DFT results

[DFT (PBE)] Zr5CuSn3 in P6_3/mcm, neutral Sn monovacancy, 36-atom cell: mean outward shift of the defect site's first shell of neighbours = -0.070 Å, largest shift of a host atom = 0.230 Å
[DFT (PBEsol)] HfCo2 in Fd-3m, neutral Hf monovacancy, 24-atom cell: mean outward shift of the defect site's first shell of neighbours = -0.041 Å, largest shift of a host atom = 0.425 Å